1. GdLu2ScO6 (P-1): GGA-PBE magnetic moment 0.00 Bohr magnetons per atom
2. PdMoO4 (C2/c): r2SCAN meta-GGA magnetic moment 0.00 Bohr magnetons per atom
3. Cd1 Cs1 Li1 Se2 (I$\bar{4}$m2): r2SCAN meta-GGA magnetic moment 0.00 Bohr magnetons per atom
4. Au3 Cl6 Sc1 (C2/m): r2SCAN+D4 magnetic moment 0.00 Bohr magnetons per atom
5. F6 Hg2 Na1 Ti1 (C2): r2SCAN+U magnetic moment 0.00 Bohr magnetons per atom
6. H3 Na1 Si1 (Pnma): GGA-PBE magnetic moment 0.00 Bohr magnetons per atom
7. Cl1 Ir1 S1 (P2$_1$/m): r2SCAN+rVV10 magnetic moment 0.00 Bohr magnetons per atom
8. Mo3 O6 Y1 (R3): r2SCAN+U magnetic moment 0.30 Bohr magnetons per atom
9. Ba2 Ge3 Zn1 (P6/mmm): r2SCAN meta-GGA magnetic moment 0.00 Bohr magnetons per atom
10. I1 In1 S3 Ta1 (P2$_1$/m): r2SCAN+rVV10 magnetic moment 0.00 Bohr magnetons per atom
11. Bi2MgSe2S2 (R-3m): HSE06+D3 magnetic moment 0.00 Bohr magnetons per atom
12. Dy1 Ni4 P2 (P4$_2$/mnm): GGA-PBE (remark: 4f moments left out) magnetic moment 0.00 Bohr magnetons per atom
13. Cs1 F9 Zr2 (P321): GGA-PBE magnetic moment 0.00 Bohr magnetons per atom
14. As2 Fe1 K1 Mn1 (Cccm): r2SCAN meta-GGA magnetic moment 0.00 Bohr magnetons per atom
15. Cs1 Fe1 O4 Ti1 (F$\bar{4}$3m): r2SCAN meta-GGA magnetic moment 0.00 Bohr magnetons per atom
16. Fe1 Pt1 Sb4 (P2/m): r2SCAN meta-GGA magnetic moment 0.00 Bohr magnetons per atom